Simulation summary

When a (100) slab of PtTe5 (P2/m) (15.3 Å thick film) is calculated with HSE06 hybrid DFT (remark: doubtful: it includes the strain energy of another functional's geometry), the surface energy is 0.2 J/m². When the (101) surface of Cr2CoB2 (P4/mbm) (7.8 Å film) is calculated with r2SCAN meta-GGA, the surface energy is 3.3 J/m². When a (100) slab of SrLa5Au6 (Cmmm) (7.9 Å thick film) is calculated with HSE06 hybrid DFT (remark: doubtful: it includes the strain energy of another functional's geometry), the surface energy is 0.7 J/m². We ran r2SCAN meta-GGA on a (100) slab of In2Ga2AlN5 (C2) (3.7 Å thick film) and found that its surface energy is 2.4 J/m². When a (100) slab of Fe2PtNi (I4/mmm) (7.3 Å thick film) is calculated with r2SCAN meta-GGA, the surface energy is 2.4 J/m². When a (010) slab of MoNiP (Pnma) (10.9 Å thick film) is calculated with vdW-DF2 (remark: doubtful: it includes the strain energy of another functional's geometry), the surface energy is 1.4 J/m². We ran HSE06 hybrid DFT on a (101) slab of RhPd4Zn5 (P4/mmm) (5.9 Å thick film) (remark: doubtful: it includes the strain energy of another functional's geometry) and found that its surface energy is 1.7 J/m². We ran r2SCAN meta-GGA on a (110) slab of BaCa2Mg (P4mm) (11.6 Å thick film) and found that its surface energy is 0.5 J/m². We ran rev-vdW-DF2 on a (100) slab of YIr4Ge6 (I-42m) (9.9 Å thick film) (remark: doubtful: it includes the strain energy of another functional's geometry) and found that its surface energy is 1.9 J/m². We ran r2SCAN meta-GGA on a (010) slab of Ti5CrN6 (C2/m) (8.9 Å thick film) (remark: not the ground state) and found that its surface energy is 2.9 J/m². We ran MS-PBEl on a (11-20) slab of InAuCuBi (P3m1) (4.3 Å thick film) (remark: doubtful: it includes the strain energy of another functional's geometry) and found that its surface energy is 0.6 J/m². When a (101) slab of Hf5NbFe4 (P4/mmm) (12.2 Å thick film) is calculated with N12 (remark: doubtful: it includes the strain energy of another functional's geometry), the surface energy is 2.8 J/m². We ran r2SCAN meta-GGA on a (010) slab of MgCd2Se3 (Imm2) (19.2 Å thick film) and found that its surface energy is 0.4 J/m². We ran DFT-LDA on a (100) slab of YSc4AlN6 (C2/m) (14.2 Å thick film) (remark: doubtful: it includes the strain energy of another functional's geometry) and found that its surface energy is 3.0 J/m². When a (110) slab of Ag3Cu7 (P4/mmm) (8.0 Å thick film) is calculated with DFT (PBEsol), the surface energy is 1.5 J/m². We ran SevenNet-0 (machine-learned potential) on the (100) surface of K4OBr2 (I4/mmm) (5.1 Å film) and found that its surface energy is 0.1 J/m².